DFT results

When the aqueous conversion of [Zn(NH3)(H2O)5]²⁺ (octahedral, singlet) to [Zn(NH3)(H2O)4]²⁺ (trigonal bipyramidal, singlet) (liquid water as the balancing species) is calculated with PBE0-D3(BJ)/SMD//B3LYP-D4 with no outer waters (remark: not checked against measurements), the standard Gibbs energy change at 25 °C is 5.0 kJ/mol.
When the aqueous conversion of [ZrCl(OH)3(H2O)2] (distorted octahedral, singlet) to [ZrCl(OH)3(H2O)3] (capped octahedral, singlet) (balanced by liquid water) is calculated with PBE0-D3(BJ)/SMD//B3LYP-D4 with no outer waters (remark: not checked against measurements), the standard Gibbs energy change at 25 °C is 33.8 kJ/mol.